Simulation summary

PBE+U run on Li4EuPt [Pmma] finished: volume = 20.7 Å³ per atom
GGA-PBEsol run on MnVAsP [P3m1, no. 156], at a pressure of 4.5 GPa finished: density of electronic states g(E) within roughly 0.2 eV on either side of the Fermi level = 0.692 states/eV per atom, Fermi-surface average of vF = 2.309 10⁵ m/s, spin polarization near EF = 7.84 %, highest spin magnetic moment among all atomic sites = 1.646 μ_B
PET-MAD-S 1.6 (machine-learned potential) run on wurtzite CdSe, biaxial ε∥ = +1.6%, (0001) plane finished: strain energy Es = 3.540 meV/atom, mean biaxial stress (tension positive) = 1.214 GPa
PET-OMat-S (machine-learned potential) run on Nb4Ir3P8 (niobium iridium phosphide) [P-4m2, no. 115] finished: volume = 15.6 Å³ per atom
GGA-PBEsol run on NbSiP [P4/nmm, no. 129], in the NbSiAs lattice finished: density of electronic states g(E) within roughly 0.2 eV on either side of the Fermi level = 0.257 states/eV per atom, GH = 74.33 GPa, VRH Young's modulus = 188.4 GPa, C11 = 268.7 GPa, C12 = 67.65 GPa, C13 = 57.92 GPa
GGA-PBEsol run on Cu-Co-Pt-Ni compound Cu4CoPtNi2 [P4/mmm, no. 123] finished: E_form = 0.05 eV/atom
GLLB-SC run on SnPbBi4Te8 (tin lead bismuth telluride), ultrathin sheet (remark: doubtful: the gap is so narrow that the bands may be inverted) finished: electron effective mass = 0.12 mₑ
GGA-PBE run on HfW2MoN4 (hafnium tungsten molybdenum nitride) [P-3m1, no. 164] finished: volume = 10.6 Å³ per atom